Computed values

At the GGA-PBEsol level, LaY4 (Cmmm) shows a B_0 of 38 GPa.
At the MACE-MPA-0 (machine-learned potential) level, KLaIn2Cl6 (R3, no. 146) shows a B_0 of 12 GPa.
At the PET-MAD-S 1.6 (machine-learned potential) level, Cu2Ga2SeTe3 (Amm2, no. 38) shows a B_0 of 53 GPa.
At the PET-OMat-S (machine-learned potential) level, TaNbWMo (P-43m, no. 215) shows a B_0 of 225 GPa.